First-principles data

| crystal | symmetry | functional | remark | energy of mixing ΔE_mix (reference states: RuAl and RuTi, both in space group Pm3̄m) [meV/atom] |
|---|---|---|---|---|
| trigonal Al₂Ru₃Ti | P3̄m1, No. 164 | HSE | doubtful: it includes the strain energy of another functional's geometry | -58.53 |